Calculated properties

When EtSH adsorbed on fluorinated rutile GeO2(110), with 5.6 terminal F and 5.6 bridging F per nm² (0.93 intact molecules per nm²) is calculated with r²SCAN+rVV10 (remark: the gap nearly closes, so it's sensitive to the cell and method), the shortest nonbonded S···F distance between adsorbate S and surface F is 3.06 Å.